Q: What does GFN1-xTB (tight binding) give for a neutral W vacancy (site 2 of 3) in NbW3S8 [Pmm2] (24-atom cell)?
A: The density of states N(E) averaged over approximately E_F ± 0.4 eV is 0.526 states/eV per atom.

Task: estimate the PBE0@PBE result for triclinic In2TeSe [#1].
Answer: calculated largest energy gap near the Fermi level 1.524 eV and calculated energy separation between the highest filled and lowest empty states 1.524 eV